Simulation summary

crystal & case & method & remark & result \\
\hline
dried amorphous SiO2, with strained, exposed Si and 1.4 free OH per nm² & reaction MoCl5 → MoCl4* + Cl* at a full inhibitor layer of aniline (bound by aniline → C6H6N* + H*; 1.4 per nm²), 1.45 nm² cell & r²SCAN+rVV10 & one patch of a glass that a learned potential made; the slab has a lower form & q_Bader of the reacting Si atom at the transition state 3.24 e; q_Bader of the reacting O atom at the transition state -1.47 e; q_Bader of the reacting Mo atom at the transition state 2.12 e; q_Bader of the reacting Cl atom at the transition state -0.69 e \\
amorphous Si3N4 with 4.3 NH2 and 4.3 NH per 100 Å² of surface & reaction [C5H7O2]* + Hf(OiPr)4 → OiPr* + [C5H7O2]Hf(OiPr)3 (Hf(OiPr)4 = tetraisopropoxohafnium) at a full inhibitor layer of acetylacetone (enol) (bound by Hacac + NH2* → C5H7O2* + NH3; 3.4 per nm²), less one molecule per cell,, 1.16 nm² cell & r²SCAN+rVV10 & one patch of a glass that a learned potential made; the slab has a lower form & q_Bader of the reacting Si atom at the transition state 3.11 e; q_Bader of the reacting Hf atom at the transition state 2.62 e \\